Calculated properties

PBE+U predicts that CsRb<sub>3</sub>MnO<sub>4</sub> (space group No. 2) has a unit cell dimension a of 6.750 Å, a cell length b of 7.131 Å and a lattice constant c of 9.837 Å.
DFT (PBE) predicts that FePt<sub>2</sub>Ni<sub>9</sub> (space group No. 123) (+1% uniaxial strain along [001]) has a unit cell dimension a of 3.608 Å, a lattice constant c of 10.94 Å, a mass density of 11.36 g/cm³, an avg. NN distance r<sub>NN</sub> of 2.525 Å, a shortest bond length from Ni to its first coordination sphere of 2.498 Å and a first-shell Ni bond distance (max.) of 2.621 Å.
DFT (PBE) predicts that ZrTi3Si4 (space group Pm) (-1.2% biaxial strain in the (100) plane) has a unit cell dimension a of 5.131 Å, a cell length b of 3.643 Å, a lattice constant c of 6.594 Å, a mass density of 4.677 g/cm³, an avg. NN distance r<sub>NN</sub> of 2.501 Å and a shortest bond length from Si to its first coordination sphere of 2.401 Å.
DFT (PBE) gives SrCdOS (space group No. 160) (at 4 GPa) a unit cell dimension a of 3.819 Å, a lattice constant c of 17.85 Å, a mass density of 5.482 g/cm³, an avg. NN distance r<sub>NN</sub> of 2.530 Å and a Cd-site bond length averaged over the 6 nearest neighbours of 2.617 Å.
DFT (PBE) gives MnCo<sub>4</sub>Ni<sub>3</sub> (space group No. 115) (+2% uniaxial strain along [001]) a unit cell dimension a of 3.529 Å, a lattice constant c of 7.191 Å, a mass density of 8.654 g/cm³, an avg. NN distance r<sub>NN</sub> of 2.484 Å, a shortest bond length from Mn to its first coordination sphere of 2.496 Å and a first-shell Mn bond distance (max.) of 2.562 Å.
r2SCAN meta-GGA gives In<sub>6</sub>As<sub>5</sub>N (space group No. 157) a unit cell dimension a of 7.230 Å, a lattice constant c of 6.847 Å, a mass density of 5.772 g/cm³, an avg. NN distance r<sub>NN</sub> of 2.443 Å, a shortest bond length from N to its first coordination sphere of 2.194 Å and a first-shell N bond distance (max.) of 2.217 Å.
DFT (PBEsol) predicts that TiMnSi<sub>2</sub> (space group No. 31) has a unit cell dimension a of 3.766 Å, a cell length b of 5.780 Å, a lattice constant c of 4.743 Å, a mass density of 5.113 g/cm³ and an avg. NN distance r<sub>NN</sub> of 2.404 Å.
DFT (PBEsol) predicts that a two-dimensional crystal of SnCuO<sub>2</sub> has a unit cell dimension a of 3.777 Å, an avg. NN distance r<sub>NN</sub> of 1.997 Å and a thickness excluding van der Waals radii of 1.524 Å.
DFT (PBE) predicts that niobium(V) oxide (Nb<sub>2</sub>O<sub>5</sub>) (space group No. 139) has a unit cell dimension a of 5.253 Å, a lattice constant c of 9.619 Å, a mass density of 3.326 g/cm³, an avg. NN distance r<sub>NN</sub> of 1.911 Å and a shortest interatomic distance involving Nb of 1.889 Å. In experiments on Nb2O5 (phase not stated), the density is 4.55 g/cm³.
DFT (PBE) predicts that LiFe<sub>6</sub>P<sub>4</sub> (space group No. 187) has a unit cell dimension a of 6.788 Å and a lattice constant c of 3.127 Å.
DFT (PBE) predicts that Al<sub>5</sub>NP<sub>4</sub> (space group No. 44) has a unit cell dimension a of 3.729 Å, a cell length b of 18.86 Å, a lattice constant c of 5.219 Å, a mass density of 2.468 g/cm³, an avg. NN distance r<sub>NN</sub> of 2.198 Å and a shortest bond length from N to its first coordination sphere of 1.933 Å.
DFT (PBEsol) gives W<sub>7</sub>Nb (space group No. 115) a unit cell dimension a of 5.058 Å, a lattice constant c of 5.038 Å, a mass density of 17.78 g/cm³, an avg. NN distance r<sub>NN</sub> of 2.595 Å, a shortest bond length from W to its first coordination sphere of 2.519 Å and a first-shell W bond distance (max.) of 3.106 Å.